Relaxed structures from a DFT study of interstitial W in Al2SbAs (P-4m2)

They can include metastable forms and reference structures, such as a clean host or a free molecule. Learned potentials proposed many of the starting structures, and made any amorphous part.

A periodic cell (Al24As12Sb12W, charge +2, net moment 2 μB), relaxed in HSE06:
49
Lattice="-4.1789 -8.3578 -5.9181 4.1789 -8.3578 5.9181 -8.3578 4.1789 5.9181" pbc="T T T"
As -2.094 -10.487 -2.947
As -6.306 -6.303 -2.923
Al -2.111 -12.581 -1.612
Al -6.262 -8.406 -1.575
Al -2.096 -8.424 -1.596
Al -6.257 -4.175 -1.621
Al -2.116 -4.173 -1.615
Sb -4.17 -12.54 0.023
Sb -0.008 -12.542 0.005
Sb -8.337 -8.37 0.037
Sb -4.176 -8.385 0.018
Sb -0.011 -8.38 0.002
Sb -12.491 -4.19 -0.017
Sb -8.366 -4.186 -0.008
Sb -4.191 -4.217 0.001
Sb -0.034 -4.193 -0.002
Al -4.146 -10.466 1.626
Al 0.032 -10.443 1.625
Al -8.382 -6.28 1.626
Al -4.154 -6.295 1.596
Al -0.039 -6.287 1.592
Al -4.144 -2.121 1.579
Al 0.014 -2.119 1.616
Al -0.07 -14.611 1.656
Al -8.277 -2.144 1.697
As 2.061 -6.281 2.947
As -6.26 -6.226 2.937
As -10.453 -2.123 2.926
As -2.065 -10.464 2.957
As 2.094 -10.438 2.992
As -2.099 -6.292 2.991
As -6.202 -2.112 3.001
As -2.076 -2.111 2.962
As -6.253 -10.459 3.06
Al -6.233 -12.671 4.239
Al -2.081 -8.398 4.312
Al -6.313 -8.271 4.276
Al 2.081 -8.327 4.317
Al -2.075 -4.195 4.332
Al -6.252 -4.188 4.376
Al -6.266 -0.036 4.379
W -6.266 -10.468 5.947
Sb -4.21 -8.404 5.924
Sb 0.001 -8.385 5.924
Sb -4.147 -4.189 5.958
Al -4.222 -6.286 7.531
Al 0.003 -6.29 7.487
Al -4.195 -2.098 7.565
As -2.094 -6.371 8.838

A periodic cell (Al24As12Sb12W, charge +1, net moment 1 μB), relaxed in HSE06 with forces of up to 0.11 eV/Å left:
49
Lattice="-4.1789 -8.3578 -5.9181 4.1789 -8.3578 5.9181 -8.3578 4.1789 5.9181" pbc="T T T"
As -2.1 -10.487 -2.948
As -6.294 -6.303 -2.93
Al -2.12 -12.575 -1.597
Al -6.264 -8.403 -1.577
Al -2.1 -8.41 -1.607
Al -6.246 -4.178 -1.615
Al -2.105 -4.186 -1.628
Sb -4.188 -12.54 0.031
Sb -0.025 -12.539 0.01
Sb -8.344 -8.384 0.031
Sb -4.177 -8.392 0.022
Sb -0.016 -8.375 0
Sb -12.48 -4.186 -0.01
Sb -8.34 -4.22 -0.008
Sb -4.173 -4.22 0.001
Sb -0.023 -4.197 -0.009
Al -0.062 -14.607 1.628
Al -4.159 -10.468 1.647
Al 0.035 -10.446 1.614
Al -8.381 -6.294 1.621
Al -4.165 -6.298 1.605
Al -0.03 -6.283 1.591
Al -8.313 -2.126 1.607
Al -4.165 -2.124 1.585
Al 0.013 -2.115 1.6
As -10.465 -2.124 2.919
As -2.06 -10.462 2.957
As 2.093 -10.435 2.994
As -6.269 -6.265 2.956
As -2.094 -6.29 2.989
As 2.064 -6.277 2.954
As -6.249 -2.121 2.97
As -2.082 -2.112 2.957
As -6.253 -10.463 3.074
Al -6.208 -12.664 4.282
Al -2.071 -8.396 4.32
Al -6.284 -8.293 4.349
Al 2.099 -8.325 4.334
Al -2.089 -4.193 4.336
Al -6.267 -4.195 4.353
Al -6.265 -0.045 4.353
W -6.259 -10.468 5.942
Sb -4.171 -8.353 5.923
Sb 0.012 -8.384 5.929
Sb -4.171 -4.172 5.952
Al -4.221 -6.267 7.529
Al -0.001 -6.291 7.503
Al -4.181 -2.095 7.576
As -2.099 -6.352 8.85

A periodic cell (Al24As12Sb12W), relaxed in HSE06:
49
Lattice="-4.1789 -8.3578 -5.9181 4.1789 -8.3578 5.9181 -8.3578 4.1789 5.9181" pbc="T T T"
As -2.103 -10.466 -2.954
As -6.262 -6.273 -2.963
Al -2.097 -12.563 -1.606
Al -6.267 -8.366 -1.596
Al -2.103 -8.377 -1.626
Al -6.256 -4.162 -1.623
Al -2.095 -4.177 -1.638
Sb -4.179 -12.527 0.008
Sb -0.009 -12.532 -0.004
Sb -8.346 -8.359 0.02
Sb -4.175 -8.364 0.004
Sb -0.019 -8.361 -0.011
Sb -8.328 -4.188 0
Sb -4.171 -4.192 -0.012
Sb -0.018 -4.169 -0.011
Al -0.017 -14.638 1.582
Al -4.162 -10.445 1.617
Al 0.029 -10.447 1.591
Al -8.38 -6.263 1.61
Al -4.177 -6.273 1.595
Al -0.024 -6.265 1.573
Al -8.332 -2.09 1.598
Al -4.179 -2.096 1.576
Al 0 -2.09 1.603
As -2.067 -10.443 2.941
As 2.069 -6.266 2.939
As -10.455 -2.101 2.92
As -6.253 -10.427 3.002
As 2.089 -10.43 2.971
As -6.272 -6.261 2.962
As -2.091 -6.271 2.966
As -6.258 -2.086 2.966
As -2.096 -2.095 2.958
Al -6.242 -12.556 4.314
Al -2.096 -8.374 4.312
Al -6.261 -8.327 4.328
Al 2.095 -8.326 4.314
Al -6.27 -4.177 4.334
Al -2.093 -4.181 4.326
Al -6.263 0.005 4.339
W -6.257 -10.447 5.923
Sb 0.001 -8.356 5.909
Sb -4.174 -8.333 5.928
Sb -4.178 -4.171 5.936
Sb -8.341 4.156 5.898
Al -4.194 -6.259 7.534
Al 0.005 -6.269 7.504
Al -4.178 -2.087 7.547
As -2.081 -6.272 8.878

A periodic cell (Al24As12Sb12W, charge +4), relaxed in HSE06:
49
Lattice="-4.1789 -8.3578 -5.9181 4.1789 -8.3578 5.9181 -8.3578 4.1789 5.9181" pbc="T T T"
Sb -4.142 -8.336 -5.815
W -4.17 -8.353 -2.979
As -6.248 -6.262 -2.965
Al -2.147 -12.569 -1.609
Al -6.485 -8.352 -1.647
Al -1.871 -8.358 -1.649
Al -6.214 -4.126 -1.604
Al -2.136 -4.145 -1.627
Sb -4.187 -8.373 -0.144
Sb -8.313 -4.181 -0.041
Sb -4.158 -4.147 0.012
Sb -8.401 -8.358 0.1
Al -8.307 -2.112 1.543
Al -0.008 -14.399 1.605
Al -4.181 -10.493 1.567
Al 0.013 -10.468 1.642
Al 0.009 -6.257 1.648
Al -8.303 -6.203 1.577
Al -4.17 -6.243 1.551
Al 0.017 -2.298 1.593
Al -4.185 -2.043 1.575
As -6.257 -10.444 2.942
As -2.093 -10.427 2.927
As -10.442 -6.264 2.936
As -6.234 -6.283 2.926
As -2.098 -6.29 2.934
As -10.451 -2.093 2.919
As -6.25 -2.094 2.939
As -2.055 -2.088 2.94
Al -6.194 0.006 4.248
Al -6.196 -12.528 4.296
Al -6.184 -8.363 4.281
Al -2.101 -8.364 4.307
Al 2.064 -8.362 4.326
Al -6.217 -4.184 4.256
Al -2.068 -4.224 4.324
Sb -8.334 -8.276 5.789
Sb -8.319 -0.086 5.794
Sb -4.162 -8.359 5.934
Sb -0.007 -8.349 5.9
Sb -4.173 -4.18 5.888
Sb 0 -4.207 5.923
Sb -8.265 -4.185 5.957
Al -4.15 -6.261 7.48
Al -0.02 -6.295 7.499
Al -4.163 -2.146 7.516
As -2.084 -6.253 8.875
As -6.22 -6.248 8.868
As -6.236 -2.111 8.886

A periodic cell (Al24As12Sb12W, charge +4, net moment 2 μB), relaxed in HSE06 with forces of up to 0.11 eV/Å left:
49
Lattice="-4.1789 -8.3578 -5.9181 4.1789 -8.3578 5.9181 -8.3578 4.1789 5.9181" pbc="T T T"
As -2.096 -10.484 -2.959
As -6.347 -6.277 -2.888
Al -2.075 -4.15 -1.669
Al -2.095 -12.573 -1.629
Al -6.301 -8.397 -1.573
Al -2.075 -8.414 -1.644
Al -6.27 -4.131 -1.62
Sb -4.166 -4.202 -0.06
Sb -4.17 -12.511 -0.006
Sb -8.345 -8.364 0.044
Sb -4.173 -8.351 -0.038
Sb -8.379 -4.167 -0.006
Sb -0.034 -4.192 -0.028
Al 0.051 -10.401 1.583
Al -8.403 -6.282 1.611
Al -4.151 -6.269 1.644
Al -0.04 -6.271 1.57
Al -4.125 -2.105 1.625
Al 0.022 -2.136 1.601
Al -0.152 -14.638 1.664
Al -4.137 -10.428 1.682
Al -8.215 -2.083 1.678
As -10.463 -2.105 2.847
As -2.034 -10.448 2.936
As 2.047 -6.261 2.934
As -6.278 -6.16 2.909
As 2.091 -10.415 2.961
As -2.085 -6.268 2.986
As -6.181 -2.091 3.01
As -2.053 -2.088 2.956
As -6.269 -10.428 3.076
Al -6.268 -12.691 4.231
Al -6.274 -8.188 4.243
Al -2.08 -8.38 4.283
Al 2.09 -8.309 4.274
Al -2.096 -4.172 4.321
Al -6.242 -4.156 4.387
Al -6.26 -0.023 4.389
Sb -8.339 -12.543 5.904
W -6.263 -10.445 5.913
Sb -8.345 -8.367 5.919
Sb -4.198 -8.355 5.903
Sb 0.012 -8.372 5.881
Sb -8.372 -4.166 5.884
Sb -4.141 -4.164 5.952
Al -0.015 -6.274 7.531
Al -4.225 -6.243 7.519
Al -4.219 -2.087 7.555
As -2.11 -6.373 8.832

A periodic cell (Al24As12Sb12W, charge +3, net moment 3 μB), relaxed in DD-RSH-CAM:
49
Lattice="-4.1789 -8.3578 -5.9181 4.1789 -8.3578 5.9181 -8.3578 4.1789 5.9181" pbc="T T T"
As -2.096 -10.506 -2.934
As -6.363 -6.295 -2.873
Al -2.119 -12.599 -1.597
Al -6.267 -8.42 -1.563
Al -2.105 -8.429 -1.615
Al -2.109 -4.17 -1.637
Al -6.247 -4.15 -1.607
Sb -4.173 -12.534 0.039
Sb -4.175 -8.377 0.013
Sb -0.019 -8.37 -0.017
Sb -12.511 -4.199 -0.001
Sb -8.375 -4.178 0.005
Sb -4.174 -4.218 -0.008
Sb -0.039 -4.205 -0.011
Sb -8.335 -8.384 0.053
Al -4.132 -10.451 1.626
Al 0.042 -10.433 1.607
Al -8.402 -6.295 1.63
Al -4.143 -6.291 1.589
Al -0.046 -6.292 1.593
Al -4.119 -2.123 1.571
Al 0.016 -2.146 1.626
Al -0.163 -14.658 1.687
Al -8.208 -2.104 1.7
As -2.051 -10.466 2.944
As -6.264 -6.185 2.908
As -10.464 -2.123 2.865
As 2.089 -10.433 2.985
As -2.1 -6.291 2.993
As 2.051 -6.285 2.951
As -6.16 -2.109 3.016
As -2.069 -2.113 2.965
As -6.253 -10.448 3.082
Al -6.264 -12.704 4.234
Al -6.271 -8.213 4.246
Al -2.062 -8.399 4.295
Al 2.067 -8.328 4.311
Al -2.065 -4.196 4.33
Al -6.247 -4.18 4.386
Al -6.261 -0.041 4.393
W -6.266 -10.466 5.936
Sb -8.341 -8.397 5.928
Sb -4.196 -8.386 5.915
Sb 0 -8.386 5.928
Sb -4.135 -4.186 5.957
Al -4.225 -6.271 7.538
Al -0.01 -6.29 7.484
Al -4.211 -2.111 7.576
As -2.098 -6.391 8.836

A periodic cell (Al24As12Sb12W, charge +2, net moment 2 μB), relaxed in DD-RSH-CAM:
49
Lattice="-4.1789 -8.3578 -5.9181 4.1789 -8.3578 5.9181 -8.3578 4.1789 5.9181" pbc="T T T"
As -2.094 -10.486 -2.947
As -6.308 -6.304 -2.922
Al -2.111 -12.581 -1.612
Al -6.262 -8.406 -1.576
Al -2.096 -8.423 -1.599
Al -6.258 -4.176 -1.621
Al -2.117 -4.175 -1.617
Sb -4.17 -12.539 0.023
Sb -0.009 -12.541 0.005
Sb -8.336 -8.37 0.038
Sb -4.176 -8.385 0.019
Sb -0.011 -8.38 0.002
Sb -12.491 -4.191 -0.017
Sb -8.366 -4.185 -0.008
Sb -4.191 -4.217 0.001
Sb -0.036 -4.193 -0.003
Al -4.147 -10.465 1.628
Al 0.032 -10.443 1.626
Al -8.382 -6.278 1.626
Al -4.154 -6.295 1.596
Al -0.039 -6.287 1.593
Al -4.143 -2.122 1.58
Al 0.014 -2.119 1.616
Al -0.072 -14.611 1.656
Al -8.275 -2.143 1.698
As 2.061 -6.281 2.947
As -6.259 -6.224 2.936
As -10.453 -2.123 2.924
As -2.065 -10.464 2.957
As 2.094 -10.438 2.992
As -2.099 -6.292 2.992
As -6.199 -2.112 3.002
As -2.076 -2.111 2.962
As -6.253 -10.458 3.062
Al -6.234 -12.673 4.237
Al -2.082 -8.399 4.312
Al -6.313 -8.269 4.275
Al 2.082 -8.327 4.317
Al -2.075 -4.195 4.331
Al -6.251 -4.188 4.376
Al -6.266 -0.037 4.379
W -6.266 -10.468 5.947
Sb -4.209 -8.403 5.924
Sb 0.001 -8.385 5.925
Sb -4.146 -4.188 5.959
Al -4.222 -6.287 7.531
Al 0.003 -6.29 7.488
Al -4.193 -2.098 7.568
As -2.094 -6.374 8.837

A periodic cell (Al24As12Sb12W, charge +1, net moment 1 μB), relaxed in DD-RSH-CAM with forces of up to 0.11 eV/Å left:
49
Lattice="-4.1789 -8.3578 -5.9181 4.1789 -8.3578 5.9181 -8.3578 4.1789 5.9181" pbc="T T T"
As -2.1 -10.486 -2.948
As -6.297 -6.304 -2.928
Al -2.12 -12.574 -1.598
Al -6.264 -8.404 -1.577
Al -2.101 -8.41 -1.608
Al -6.247 -4.178 -1.615
Al -2.105 -4.188 -1.631
Sb -4.188 -12.538 0.031
Sb -0.026 -12.54 0.01
Sb -8.345 -8.384 0.031
Sb -4.177 -8.392 0.022
Sb -0.017 -8.375 0
Sb -12.477 -4.185 -0.01
Sb -8.342 -4.218 -0.008
Sb -4.172 -4.221 0.001
Sb -0.024 -4.197 -0.009
Al -0.063 -14.607 1.631
Al -4.161 -10.467 1.649
Al 0.035 -10.447 1.614
Al -8.38 -6.293 1.621
Al -4.166 -6.299 1.606
Al -0.03 -6.283 1.592
Al -8.314 -2.121 1.608
Al -4.165 -2.125 1.586
Al 0.013 -2.114 1.601
As -10.466 -2.125 2.918
As -2.06 -10.462 2.956
As 2.093 -10.435 2.995
As -6.269 -6.265 2.956
As -2.094 -6.289 2.988
As 2.064 -6.277 2.954
As -6.249 -2.123 2.97
As -2.082 -2.112 2.957
As -6.254 -10.463 3.075
Al -6.209 -12.666 4.276
Al -2.07 -8.395 4.318
Al -6.281 -8.294 4.349
Al 2.101 -8.325 4.333
Al -2.089 -4.193 4.335
Al -6.267 -4.196 4.352
Al -6.266 -0.047 4.353
W -6.259 -10.468 5.942
Sb -4.168 -8.351 5.923
Sb 0.013 -8.385 5.929
Sb -4.171 -4.171 5.952
Al -4.221 -6.267 7.529
Al -0.001 -6.29 7.503
Al -4.18 -2.095 7.578
As -2.099 -6.355 8.848

A periodic cell (Al24As12Sb12W), relaxed in DD-RSH-CAM:
49
Lattice="-4.1789 -8.3578 -5.9181 4.1789 -8.3578 5.9181 -8.3578 4.1789 5.9181" pbc="T T T"
As -2.104 -10.466 -2.953
As -6.262 -6.273 -2.963
Al -2.097 -12.563 -1.607
Al -6.267 -8.366 -1.597
Al -2.103 -8.375 -1.628
Al -6.256 -4.162 -1.624
Al -2.095 -4.179 -1.641
Sb -4.179 -12.526 0.008
Sb -0.009 -12.533 -0.004
Sb -8.346 -8.359 0.021
Sb -4.175 -8.365 0.004
Sb -0.02 -8.361 -0.011
Sb -8.329 -4.187 0
Sb -4.17 -4.193 -0.012
Sb -0.019 -4.169 -0.012
Al -0.018 -14.638 1.582
Al -4.163 -10.444 1.619
Al 0.029 -10.446 1.591
Al -8.38 -6.263 1.611
Al -4.178 -6.273 1.595
Al -0.024 -6.265 1.574
Al -8.331 -2.09 1.599
Al -4.178 -2.096 1.576
Al -0.001 -2.09 1.604
As -2.067 -10.444 2.941
As 2.069 -6.266 2.938
As -10.456 -2.102 2.916
As -6.253 -10.427 3.006
As 2.09 -10.43 2.971
As -6.272 -6.26 2.962
As -2.092 -6.271 2.966
As -6.257 -2.086 2.967
As -2.096 -2.095 2.958
Al -6.242 -12.557 4.313
Al -2.096 -8.374 4.311
Al -6.261 -8.326 4.327
Al 2.096 -8.326 4.313
Al -6.269 -4.177 4.333
Al -2.093 -4.181 4.325
Al -6.263 0.005 4.338
W -6.258 -10.447 5.924
Sb 0.001 -8.357 5.909
Sb -4.175 -8.333 5.928
Sb -4.178 -4.171 5.936
Sb -8.34 4.156 5.898
Al -4.194 -6.26 7.535
Al 0.005 -6.269 7.504
Al -4.176 -2.087 7.55
As -2.081 -6.273 8.878

A periodic cell (Al24As12Sb12W, charge +4), relaxed in DD-RSH-CAM:
49
Lattice="-4.1789 -8.3578 -5.9181 4.1789 -8.3578 5.9181 -8.3578 4.1789 5.9181" pbc="T T T"
Sb -4.141 -8.335 -5.818
W -4.171 -8.353 -2.979
As -6.246 -6.264 -2.965
Al -2.148 -12.565 -1.612
Al -6.481 -8.351 -1.645
Al -1.875 -8.358 -1.647
Al -6.216 -4.129 -1.607
Al -2.136 -4.149 -1.631
Sb -4.188 -8.373 -0.142
Sb -8.314 -4.181 -0.04
Sb -4.158 -4.147 0.012
Sb -8.401 -8.358 0.102
Al -8.311 -2.112 1.546
Al -0.008 -14.402 1.603
Al -4.182 -10.49 1.567
Al 0.013 -10.469 1.645
Al -8.307 -6.203 1.58
Al -4.171 -6.246 1.551
Al 0.018 -2.294 1.59
Al -4.182 -2.043 1.579
Al 0.009 -6.256 1.651
As -6.257 -10.444 2.942
As -2.093 -10.428 2.928
As -10.443 -6.263 2.936
As -6.235 -6.283 2.925
As -2.099 -6.289 2.936
As -10.453 -2.095 2.918
As -6.251 -2.094 2.937
As -2.053 -2.086 2.94
Al -6.191 0.006 4.246
Al -6.199 -12.528 4.295
Al -6.183 -8.363 4.279
Al -2.101 -8.364 4.305
Al 2.068 -8.362 4.325
Al -6.216 -4.184 4.253
Al -2.069 -4.22 4.32
Sb -8.334 -8.275 5.786
Sb -8.318 -0.088 5.791
Sb -4.162 -8.359 5.935
Sb -0.005 -8.349 5.9
Sb -4.173 -4.18 5.889
Sb -0.001 -4.207 5.922
Sb -8.263 -4.185 5.957
Al -4.15 -6.261 7.482
Al -0.017 -6.293 7.503
Al -4.163 -2.146 7.517
As -2.083 -6.253 8.874
As -6.22 -6.249 8.868
As -6.236 -2.11 8.887

A periodic cell (Al24As12Sb12W, charge +4, net moment 2 μB), relaxed in DD-RSH-CAM with forces of up to 0.11 eV/Å left:
49
Lattice="-4.1789 -8.3578 -5.9181 4.1789 -8.3578 5.9181 -8.3578 4.1789 5.9181" pbc="T T T"
As -2.096 -10.484 -2.959
As -6.35 -6.276 -2.885
Al -2.076 -4.153 -1.673
Al -2.095 -12.572 -1.629
Al -6.301 -8.397 -1.573
Al -2.076 -8.412 -1.646
Al -6.27 -4.131 -1.62
Sb -4.165 -4.203 -0.061
Sb -4.17 -12.51 -0.006
Sb -8.345 -8.365 0.044
Sb -4.173 -8.351 -0.038
Sb -8.377 -4.168 -0.006
Sb -0.035 -4.192 -0.029
Al 0.051 -10.401 1.583
Al -8.403 -6.281 1.611
Al -4.15 -6.27 1.644
Al -0.04 -6.271 1.572
Al -4.125 -2.106 1.626
Al 0.021 -2.136 1.601
Al -0.155 -14.638 1.665
Al -4.139 -10.428 1.683
Al -8.212 -2.083 1.68
As -10.463 -2.105 2.846
As -2.034 -10.449 2.935
As 2.047 -6.261 2.934
As -6.278 -6.157 2.907
As 2.091 -10.414 2.961
As -2.085 -6.269 2.987
As -6.177 -2.091 3.012
As -2.053 -2.088 2.957
As -6.27 -10.428 3.077
Al -6.267 -12.693 4.229
Al -6.275 -8.185 4.241
Al -2.081 -8.381 4.283
Al 2.09 -8.309 4.274
Al -2.095 -4.172 4.319
Al -6.242 -4.156 4.387
Al -6.259 -0.024 4.389
W -6.264 -10.445 5.913
Sb -8.347 -8.366 5.919
Sb -4.197 -8.354 5.903
Sb 0.012 -8.372 5.881
Sb -8.373 -4.165 5.883
Sb -4.139 -4.162 5.952
Al -0.015 -6.274 7.532
Al -4.225 -6.244 7.519
Al -4.217 -2.087 7.559
As -2.11 -6.376 8.83
Sb -4.162 -4.187 11.822
